According to transition-state theory on ωB97M-V//r2SCAN+rVV10, the reaction HfCl4 → HfCl3* + Cl* at a full inhibitor layer of butanethiol (bound by BuSH → C4H9S* + H*; 0.7 per nm²) on a-SiO$_2$ in the dried state (surface concentration of free OH: 1.4/nm²) with Si sites that are strained and exposed (1.45 nm² slab cell, gas phase at 10 Pa) (remark: not checked against measurements; from a constrained structure, not a true saddle; one patch of a glass that a learned potential made; the product can fall back, so it assumes a further step that takes 1 s; the slab has a lower form; with estimated vibrations) has a log10 of the net rate per site in s⁻¹, ignoring competing reactions (150 °C) of 0.3, a log10 of the net rate per site in s⁻¹, ignoring competing reactions (250 °C) of -1.7 and a log10 of the net rate per site in s⁻¹, ignoring competing reactions (350 °C) of -3.5.